Task: estimate the DFT-PBEsol result for HfZrC2 (I41/amd).
Answer: phonon-limited resistivity at 300 K 15.3 μΩ cm

Q: What does DFT-PBEsol give for orthorhombic BaSi (Cmcm) (remark: doubtful)?
A: The phonon-limited resistivity at 300 K is 63.3 μΩ cm.